DFT results

We ran r2SCAN meta-GGA on an In atom (bonded to 5 O and 1 H; to 6 O without the defect; 2.22 Å from the defect) at an O vacancy holding two H (charge +2; as one H on metal and a hydroxyl; the missing O was bonded to 3 In and 1 Ga; nearest metals In at 2.1 Å, In at 2.2 Å, Ga at 2.3 Å, In at 2.4 Å and Ga at 3.4 Å) in amorphous InGaZnO₄ (remark: such values missed their lab check, which had only other elements; a learned potential made the glass) and found that its quadrupole coupling C_Q of ¹¹⁵In is 171 MHz and its field-gradient asymmetry η is 0.63.